Calculated properties

r²SCAN+rVV10 with PBEsol's Born charges and ε∞ run on TiO2 in the rutile structure with Al on 2 of the Ti sites and 1 O site left vacant in 16 formula units, lowest arrangement found, (110) film at -1% biaxial strain, space group Fmm2, the ideal rutile cell's axes a ≤ b, single domain at 0 K and fixed strain (remark: this method missed its lab check; the rutile cell can't hold a distortion that may lower it; functionals disagree on how polar it is; for one orientation of the dopants; the cell is polar, so this may be a frozen ferroelectric's response; undoped rutile TiO2 comes out much too soft) finished: average static dielectric constant = 114, zero-frequency dielectric constant for E ⊥ film plane = 105, static κ along the a axis = 74.2, static dielectric constant along b = 74.2, zero-frequency relative permittivity for E ∥ c = 192